Simulation summary

Within HSE06 hybrid DFT, S on P's site in B6P (space group R-3m) is found to have a (0/+) CTL above the VBM of 1.75 eV, a (0/+) CTL below the CBM of 1.47 eV, a (-/0) CTL above the VBM of 2.88 eV and a (-/0) CTL below the CBM of 0.34 eV.